Simulation summary

| Crystal | Space group | Functional | Result |
|---|---|---|---|
| ScIrF6 | R-3 | r²SCAN | energy spacing of the two uppermost valence bands 0.00 eV |
| Zn4AuBa5 | P4/mmm | r²SCAN | maximum ρλ over the transport axes 20.9 ×10⁻¹⁶ Ω m² |
| Ba3(BO3)As | P63/mmc | HSE | theoretical minimum direct band gap 2.48 eV; theoretical band gap in the presence of spin-orbit coupling 2.29 eV |
| CuP3O9 | P212121 | r²SCAN | average electron effective mass 6.60 m₀ |
| PdNa6Cl8 | Fm-3m | HSE | theoretical minimum direct band gap 2.68 eV |
| Pd5LaP2 | Immm | r²SCAN | intraband plasma frequency 3.09 eV; rms Fermi velocity ⟨v_F²⟩^(1/2) 3.65 ×10⁵ m/s; figure of merit ρ_0λ 20.0 ×10⁻¹⁶ Ω m²; plasma frequency along the direction where it is lowest 2.98 eV; maximum plasma energy ħω_p 3.21 eV; product of bulk resistivity and mean free path (ρ_0λ) along the optimal axis 18.0 ×10⁻¹⁶ Ω m² |
| Pu2Li2KO7 | C2/m | r²SCAN | nearest-neighbour bond length d(Pu–O) 1.92 Å; nearest-neighbour bond length d(Li–O) 1.98 Å; nearest-neighbour bond length d(K–O) 2.85 Å |
| Ga2TiZr2 | Immm | r²SCAN | Ti quadrupolar coupling constant C_Q (absolute value) 9.65 MHz; highest NQR transition frequency for Ti 1.99 MHz; EFG tensor eigenvalue V_zz for Ga 2.10 ×10²¹ V/m²; Ga-site field-gradient asymmetry parameter 0.78; Ga quadrupolar coupling constant C_Q (absolute value) 8.66 MHz; highest NQR transition frequency for Ga 4.75 MHz |